Computed values

We ran DFT (r2SCAN) on Sr2Zn3O5 (Immm) and found that its reciprocal of the direction-averaged inverse hole effective mass is 1.274 m_e, its Hill shear modulus is 58.00 GPa, its VRH Young's modulus is 150.5 GPa, its Voigt-Reuss-Hill Poisson ratio ν$_{VRH}$ is 0.297 and its polycrystalline longitudinal sound velocity is 5.883 km/s.
We ran DFT (LDA) on CsAcO2 (P63/mmc) and found that its reciprocal of the direction-averaged inverse hole effective mass is 1.812 m_e, its Hill shear modulus is 26.70 GPa, its VRH Young's modulus is 71.08 GPa, its stiffness matrix element C11 is 144.9 GPa and its stiffness matrix element C12 is 61.56 GPa.
We ran DFT (r2SCAN) on InAlCdGeSbAs$_{3}$ (P1, triclinic) and found that its reciprocal of the direction-averaged inverse hole effective mass is 0.092 m_e, its frequency of the highest optical mode at Γ in the computed cell is 339.1 cm^-1 and its mixing energy relative to CdIn$_{2}$GeSbAs$_{3}$ and CdAl$_{2}$GeSbAs$_{3}$ in the Cm structure is -1.658 meV/atom.
We ran WC on CaBaLi$_{2}$As$_{2}$ (P-3m1, trigonal) and found that its reciprocal of the direction-averaged inverse hole effective mass is 0.160 m_e.
When Ba2Ag2SeTeBr2 (P4mm) is calculated with DFT-PBEsol, the reciprocal of the direction-averaged inverse hole effective mass is 0.644 m_e.
We ran DFT-PBEsol on Ga$_{4}$InP$_{5}$ (R3m, rhombohedral) and found that its reciprocal of the direction-averaged inverse hole effective mass is 0.250 m_e, its Hill shear modulus is 46.92 GPa, its VRH Young's modulus is 117.7 GPa, its stiffness matrix element C11 is 148.9 GPa and its stiffness matrix element C12 is 47.46 GPa.
When Ga$_{2}$Al$_{2}$InAs$_{5}$ (Imm2, orthorhombic) is calculated with DFT (r2SCAN), the reciprocal of the direction-averaged inverse hole effective mass is 0.192 m_e and the frequency of the highest optical mode at Γ in the computed cell is 358.1 cm^-1.
We ran DFT (r2SCAN) on magnesium titanate (R32, rhombohedral) (remark: doubtful) and found that its reciprocal of the direction-averaged inverse hole effective mass is 1.677 m_e.
We ran optB86b-vdW on P2SSe2 (R-3m) (remark: doubtful: the gap is so narrow that the bands may be inverted) and found that its reciprocal of the direction-averaged inverse hole effective mass is 0.243 m_e.
When Au$_{2}$Rb$_{2}$SeS$_{3}$ (Amm2, orthorhombic) is calculated with DFT-PBEsol (remark: doubtful), the reciprocal of the direction-averaged inverse hole effective mass is 0.890 m_e.
When LiNaS (P4/nmm, tetragonal) is calculated with DFT (LDA) (remark: doubtful), the reciprocal of the direction-averaged inverse hole effective mass is 0.724 m_e.
When Mg$_{5}$SSe$_{4}$ (Immm, orthorhombic) is calculated with DFT (r2SCAN), the reciprocal of the direction-averaged inverse hole effective mass is 0.604 m_e.
When GaBP2 (P3m1) is calculated with DFT (r2SCAN), the reciprocal of the direction-averaged inverse hole effective mass is 0.331 m_e.
When AlIn$_{5}$P$_{6}$ (P-4m2, tetragonal) is calculated with DFT-PBEsol, the reciprocal of the direction-averaged inverse hole effective mass is 0.167 m_e, the Hill shear modulus is 34.04 GPa, the VRH Young's modulus is 87.89 GPa, the stiffness matrix element C11 is 123.4 GPa and the stiffness matrix element C12 is 32.53 GPa.
When HgSr$_{3}$F$_{8}$ (Pm-3m, cubic) is calculated with DFT (r2SCAN), the reciprocal of the direction-averaged inverse hole effective mass is 2.661 m_e, the Hill shear modulus is 30.08 GPa, the VRH Young's modulus is 80.42 GPa, the frequency of the highest optical mode at Γ in the computed cell is 359.0 cm^-1, the mixing energy relative to SrF$_{2}$ and HgF$_{2}$ in the Fm-3m structure is 8.007 meV/atom and the Voigt-Reuss-Hill Poisson ratio ν$_{VRH}$ is 0.337.
When SrBa$_{3}$C$_{8}$ (C2, monoclinic) is calculated with DFT (r2SCAN) (remark: doubtful: two programs disagree under PBEsol), the reciprocal of the direction-averaged inverse hole effective mass is 4.401 m_e.
When Sn$_{2}$FeLiO$_{6}$ (R3, rhombohedral) is calculated with DFT (r2SCAN) (remark: not the ground state), the reciprocal of the direction-averaged inverse hole effective mass is 1.912 m_e and the largest single-site spin moment (m$_{max}$) is 4.061 Bohr magnetons.
When PbCaSeO$_{6}$ (P312, trigonal) is calculated with r2SCAN+rVV10, the reciprocal of the direction-averaged inverse hole effective mass is 4.467 m_e.
When HfMg$_{4}$GeO$_{8}$ (F-43m, cubic) is calculated with MGGAC (remark: doubtful), the reciprocal of the direction-averaged inverse hole effective mass is 2.861 m_e.
We ran DFT (r2SCAN) on GaIn$_{4}$AsP$_{4}$ (R3m, rhombohedral) and found that its reciprocal of the direction-averaged inverse hole effective mass is 0.161 m_e.
We ran BLYP on SrO3 (Aea2) and found that its reciprocal of the direction-averaged inverse hole effective mass is 2.131 m_e.
When Mg$_{2}$Be$_{2}$OTe$_{3}$ (P-4m2, tetragonal) is calculated with DFT (r2SCAN), the reciprocal of the direction-averaged inverse hole effective mass is 0.480 m_e.
We ran hybrid DFT (HSE06) on InKO$_{2}$ (P6$_{3}$/mmc, hexagonal) (remark: doubtful) and found that its reciprocal of the direction-averaged inverse hole effective mass is 1.637 m_e.
When Ca4SbTe2Cl (I4/mmm) is calculated with AM05, the reciprocal of the direction-averaged inverse hole effective mass is 0.505 m_e.
We ran AM05 on TiCu$_{4}$Te$_{2}$S$_{2}$ (Fmm2, orthorhombic) (remark: doubtful) and found that its reciprocal of the direction-averaged inverse hole effective mass is 1.019 m_e.
We ran DFT-PBEsol on Al$_{2}$GaN$_{3}$ (I-4m2, tetragonal) and found that its reciprocal of the direction-averaged inverse hole effective mass is 0.601 m_e.
When In$_{4}$TlI$_{2}$Br$_{3}$ (Imm2, orthorhombic) is calculated with DFT-PBEsol, the reciprocal of the direction-averaged inverse hole effective mass is 0.239 m_e, the frequency of the highest optical mode at Γ in the computed cell is 100.1 cm^-1 and the mixing energy relative to TlIn$_{4}$I$_{5}$ and TlIn$_{4}$Br$_{5}$ in the Immm structure is 8.035 meV/atom.
We ran DFT (LDA) on monoclinic Cs₄HFBr₂ (P2/m) and found that its reciprocal of the direction-averaged inverse hole effective mass is 0.769 m_e.
We ran mBJ on KCsGe$_{2}$F$_{6}$ (Pm, monoclinic) (remark: doubtful) and found that its reciprocal of the direction-averaged inverse hole effective mass is 1.808 m_e.
When Nb$_{2}$LuLaO$_{8}$ (I-4, tetragonal) is calculated with DFT (r2SCAN) (remark: doubtful), the reciprocal of the direction-averaged inverse hole effective mass is 1.923 m_e.
We ran DFT-PBEsol on In$_{2}$AlLaO$_{6}$ (R-3, rhombohedral) (remark: doubtful) and found that its reciprocal of the direction-averaged inverse hole effective mass is 1.823 m_e.
We ran SCAN+rVV10 on PbAg$_{2}$SrCl$_{6}$ (R-3, rhombohedral) (remark: doubtful) and found that its reciprocal of the direction-averaged inverse hole effective mass is 2.350 m_e.